Calculated properties

Compound & Case & Functional & Remark & Result \\
\hline
ZrCp(NMe2)3 adsorbed on bare θ-TaN(0001), ending in Ta & coverage 1.12 per nm², intact & r2SCAN+rVV10 & partly dissociated, with a bond stretched by over 18%; the surface is metastable, as it has a lower form; at best metastable, as a reacted form is lower in r2SCAN+rVV10 & shortest bond from adsorbate C to surface Ta 2.09 Å; shortest bond from adsorbate N to surface Ta 2.36 Å; shortest bond from adsorbate H to surface Ta 2.26 Å; largest change in Zr-C bond length on adsorption 2.244 Å; largest change in C-C bond length on adsorption 0.163 Å; largest change in Zr-N bond length on adsorption 0.103 Å \\
InMe3 adsorbed on amorphous Ta2O5 with 4.7 OH per nm² & coverage 0.79 per nm², intact & r2SCAN+rVV10 & partly dissociated, with a bond stretched by over 18%; distant slab atoms move, so it may depend on the cell's size; one small patch, and a learned potential made the glass; the surface is metastable, as it has a lower form & shortest bond from adsorbate C to surface Ta 2.31 Å; shortest bond from adsorbate In to surface O 2.18 Å; largest change in In-C bond length on adsorption 0.496 Å \\